transition-state theory on HSE06-D3(BJ)//r2SCAN+rVV10 gives the reaction Si3H8(g) + H* → SiH3* + Si2H6(g) (exchange with a surface group; the molecule's Si atom gives one of its own H atoms to the leaving group, and takes the surface's) at a surface Si atom on H-covered Si(111) (1.15 nm² cell) (remark: not checked against measurements; a higher saddle may lie on the way) a log10 of the surface reaction rate constant in s⁻¹, starting from the adsorbed state, at 800 °C of 4.4 and a log10 of the surface reaction rate constant in s⁻¹, starting from the adsorbed state, at 1000 °C of 5.7. transition-state theory on ωB97M-V//r2SCAN+rVV10 predicts that the etch step (*Ge)2(*SiH)GeF + HF(g) + H2O(g) → (*Ge)2GeF2 + *SiH2 + H2O(g) (HF breaking the Ge-Si dimer bond, with H2O as the proton's relay) on Si0.5Ge0.5(100)-(2×1), with one H on each dimer atom (1.22 nm² cell) (remark: r2SCAN+rVV10 missed its lab check on barriers; one random arrangement of the alloy) has a log10 of the surface reaction rate constant in s⁻¹ at 25 °C, from the adsorbed state of -14.9, a log10 of the surface reaction rate constant in s⁻¹ at 250 °C, from the adsorbed state of -3.5 and a log10 of the surface reaction rate constant in s⁻¹ at 600 °C, from the adsorbed state of 2.6. transition-state theory on HSE06-D3(BJ)//r2SCAN+rVV10 with a ωB97M-V cluster correction gives the reaction O-Ta(NMe2)4* + H → O-Ta(NMe2)3* + HNMe2 (ligand's removal by a hydrogen atom; following O-H* + Ta(NMe2)5 → O-Ta(NMe2)4* + HNMe2; the grafted Ta is bonded to one O of the surface) on silanol-terminated SiO2(101) in the α-cristobalite structure, αOH = 4.9 OH/nm² (single silanols only) (1.63 nm² cell) (remark: not checked against measurements; an electron probably moves on adsorption; the surface has already gained unpaired spins) a log10 of the surface reaction rate constant in s⁻¹, starting from the adsorbed state, at 100 °C of 8.2, a log10 of the surface reaction rate constant in s⁻¹, starting from the adsorbed state, at 200 °C of 9.3, a log10 of the surface reaction rate constant in s⁻¹, starting from the adsorbed state, at 300 °C of 10.0 and a log10 of the surface reaction rate constant in s⁻¹, starting from the adsorbed state, at 400 °C of 10.5.